First-principles data

We ran GAM on the neutral strontium vacancy (V_Sr) in Sr2RuFeO6 in C2/m, No. 12 (supercell size: 40 atoms, reference: pure elements) (remark: doubtful: it includes the strain energy of another functional's geometry) and found that its defect formation energy is 6.73 eV.
We ran LAK on the neutral lanthanum vacancy (V_La) (3-fold site) in La8As5P in I-4, No. 82 (supercell size: 28 atoms, reference: pure elements) (remark: doubtful: it includes the strain energy of another functional's geometry) and found that its defect formation energy is 1.24 eV.
When the neutral uranium vacancy (V_U) in USn3 in P4/mmm, No. 123 (32-atom simulation cell, U-rich chemical potentials) is calculated with r2SCAN (remark: doubtful: it includes the strain energy of another functional's geometry), the defect formation energy is 1.25 eV.
We ran r2SCAN on a neutral Li interstitial in Zr3Ge3N8 in Imm2 (28-atom cell, from the pure elements) and found that its defect formation energy is -0.67 eV.
When neutral interstitial cesium (Cs_i) in CsKMg2Sb2 in P4mm, No. 99 (supercell size: 24 atoms, reference: pure elements) is calculated with r2SCAN, the defect formation energy is 2.34 eV.
When a neutral zinc-on-magnesium antisite defect (Zn_Mg) (site 3 of 3) in Mg3Cd3Zn2O8 in Amm2, No. 38 (supercell size: 32 atoms, reference: pure elements) is calculated with WC (remark: doubtful: it includes the strain energy of another functional's geometry), the defect formation energy is 2.68 eV.
When a neutral Ag vacancy in ScAgSe2 in P-421m (32-atom cell, from the pure elements) is calculated with BEEF-vdW, the defect formation energy is 0.31 eV.
We ran PBEsol on a neutral Ga-on-Ge antisite (5-fold site) in Ba2AgGa4Ge3 in P-4m2 (30-atom cell, from the pure elements) and found that its defect formation energy is -0.15 eV.
When a neutral platinum-on-magnesium antisite defect (Pt_Mg) in MgPt2In in I4/mmm, No. 139 (supercell size: 32 atoms, reference: pure elements) is calculated with r2SCAN, the defect formation energy is 0.99 eV.
When the neutral lithium vacancy (V_Li) in LiSb3O8 in P21/c, No. 14 (supercell size: 48 atoms, reference: pure elements) is calculated with PBEsol, the defect formation energy is 5.93 eV.
We ran HSE06 on a neutral zirconium-on-palladium antisite defect (Zr_Pd) (site 4 of 4) in Zr2Pd9Ge in P4/mmm, No. 123 (supercell size: 24 atoms, reference: pure elements) (remark: doubtful: it includes the strain energy of another functional's geometry) and found that its defect formation energy is 0.50 eV.
We ran r2SCAN on a neutral gallium-on-phosphorus antisite defect (Ga_P) (site 1 of 3) in GaAlPSb in P3m1, No. 156 (supercell size: 48 atoms, reference: pure elements) and found that its defect formation energy is 2.12 eV.
When the neutral platinum vacancy (Vac_Pt) (site 2 of 5) in VPt12Au3 in P4/mmm, No. 123 (supercell size: 32 atoms, reference: pure elements) is calculated with r2SCAN, the defect formation energy is 0.68 eV.
We ran r2SCAN on the neutral tellurium vacancy (V_Te) (site 3 of 3) in HgZnSTe in P3m1, No. 156 (supercell size: 36 atoms, reference: pure elements) (remark: doubtful) and found that its defect formation energy is 0.75 eV.
We ran PBEsol on a neutral Cu interstitial in WO3 in P-421m (32-atom cell, W-rich) and found that its defect formation energy is 1.45 eV.
We ran PET-OMat-S (machine-learned potential) on a neutral rhodium-on-vanadium antisite defect (Rh_V) in Sc2VRh5B2 in P4/mbm, No. 127 (supercell size: 40 atoms, reference: pure elements) and found that its defect formation energy is 0.43 eV.
We ran r2SCAN on neutral interstitial oxygen (O_i) in BaYCuNiO5 in P4mm, No. 99 (supercell size: 36 atoms, reference: pure elements) and found that its defect formation energy is -0.68 eV.
We ran PBEsol on a neutral scandium-on-indium antisite defect (Sc_In) in ScPd5In2 in I4/mmm, No. 139 (supercell size: 32 atoms, reference: pure elements) and found that its defect formation energy is -1.15 eV.
We ran MACE-MPA-0 (machine-learned potential) on a neutral Cu vacancy (next to 6 Al and 6 Cu) in Ag2Cu3Al2 in R3m (28-atom cell, from the pure elements) and found that its defect formation energy is 0.77 eV.
We ran PBEsol on the neutral cobalt vacancy (V_Co) (next to 4 Ag, 6 Co and 2 Ni) in Co4Ni3Ag in P2/m, No. 10 (supercell size: 32 atoms, reference: pure elements) and found that its defect formation energy is 0.86 eV.
When a neutral indium-on-gallium antisite defect (In_Ga) (site 1 of 2) in InGa2AlAs4 in Pm, No. 6 (supercell size: 32 atoms, reference: pure elements) is calculated with PET-OMat-S (machine-learned potential), the defect formation energy is 0.26 eV.
We ran MACE-MPA-0 (machine-learned potential) on the neutral strontium vacancy (V_Sr) in SrRhAuGa2 in P4/nmm, No. 129 (supercell size: 30 atoms, reference: pure elements) and found that its defect formation energy is 3.10 eV.
We ran PBEsol on a neutral Cu vacancy (site 1 of 2) in PtNiCu2 in I-4m2 (32-atom cell, from the pure elements) and found that its defect formation energy is 1.53 eV.
When a neutral rhodium-on-aluminum antisite defect (Rh_Al) in Ti2RhPtCu2Al2 in P-4m2, No. 115 (supercell size: 32 atoms, reference: pure elements) is calculated with PET-OMat-S (machine-learned potential), the defect formation energy is 1.31 eV.